clean α-Al2O3(0001) surface, surface Al atom (bonded to 5 O; 1.5 Å below the adsorbate-free surface's top heavy atom; one of 2 alike) beside reacted SiHCl3 (split into Cl2HSi (on Al and O) and Cl (on Al)), coverage 0.73 per nm²
functional: r²SCAN ΔSCF on r²SCAN+rVV10 geometries
remark: its lab check passed, but had no case like this; its calibration, in a metal, may not carry over; other products may be lower
Al 2p3/2 XPS peak position on a binding-energy scale zeroed at the adsorbate-free surface's vacuum level and calibrated with one measured line: 78.88 eV